Simulation summary

## lanthanum on the hafnium site near the interface of a-HfO2 on a-InGaZn4O7, within a-HfO2, 0.8 Å beyond interface 1, first shell of 5 O
r²SCAN results
remark: one site in one model; shallow levels aren't counted
lowest-formation-energy charge state with the Fermi level at the valence band edge of amorphous InGaZn4O7: 1 e
most stable charge state when EF lies at the CBM of a-InGaZn4O7: -1 e

## amorphous InGaZnO4, Zn atom (with a share of the trapped electrons; neighbours O at 1.97 and 2.03 Å; nearest metal Zn at 2.47 Å; 1.23 Å from the defect) at an O vacancy with one H 2.7 Å away (charge -1; as H on metal; the missing O was bonded to 1 In and 2 Zn; the metals nearest to the vacant site are Zn at 1.2 Å, Zn at 1.8 Å, In at 2.3 Å, Ga at 2.9 Å and Ga at 2.9 Å)
HSE06 ΔSCF on r2SCAN geometries results
remark: not checked against measurements; a learned potential made the glass; metals trap two of the electrons, and in HSE06 such forms are almost never as stable as charge +1; without the cell's charged background, about 0.2 eV higher per unit of positive charge
ΔBE(Zn 2p) relative to the Zn mean in the defect-free film: 0.40 eV

## non-crystalline Ga-Zn oxide of metal composition Ga:Zn = 1:5, O atom (bonded to 1 Ga and 2 Zn; 3.59 Å from the defect) at interstitial H (charge -1; as H on metal; nearest metals Zn at 1.7 Å, Zn at 1.8 Å, Zn at 2.8 Å, Zn at 3.3 Å and Zn at 3.4 Å)
LAK on r2SCAN geometries results
remark: such values missed their lab check; a learned potential made the glass; usually not the lowest form at this charge
¹⁷O quadrupolar coupling constant C_Q: 4.02 MHz

## amorphous In-Zn oxide (In:Zn = 1:2), In atom (bonded to 5 O at 2.07 to 2.35 Å), defect-free, quenched sample 4
r²SCAN results
remark: such values missed their lab check, which had only other elements; a learned potential made the glass
nuclear quadrupole interaction constant C_Q(¹¹⁵In): 225 MHz
electric field gradient asymmetry parameter: 0.54

## Sn substituting for Ni at the Σ9 (221)[1-10] symmetric tilt grain boundary in CsCl-type NiAl, Ni substitutional site, 1.3 Å off the boundary plane, 1 solute/0.74 nm²
r²SCAN results
remark: not checked against measurements
solute segregation energy, referenced to a substitutional site in bulk NiAl (negative values favour segregation): -1.95 eV

## cubic CaF2, F vacancy defect complexed with H at an interstitial site, q = 0, point group Td
PBEsol at r2SCAN's lattice results
remark: the H fills the vacancy
average H–Ca bond length over 4 bonds to the defect H: 2.357 Å

## rutile TiO2, Ni replacing Ti, charge +1, spin 1/2, about C1 symmetry, nucleus: Ti with 6 O at 1.82 to 2.24 Å, 2.24 Å from the atom with the most spin
DD-PBE0 on HSE06 geometries results
remark: hardly checked against measurements for such a metal; this charge is never the stable one; the ground state is unsure
isotropic hyperfine parameter a for ⁴⁷Ti: 1.76 MHz
axial component of the ⁴⁷Ti hyperfine tensor, (A∥ − a_iso)/2: -0.08 MHz

## Co (space group P6_3/mmc, #194), freestanding (0001) thin film (t = 2.38 nm), thickness of 12 atomic planes
r2SCAN on rescaled PBEsol geometries results
N(EF): 0.665 states/(eV atom)